Computed values

r2SCAN gives MgZn2Se3(0 1 0) in Imm2 (12.2 Å thin film) an ionization potential of 6.35 eV.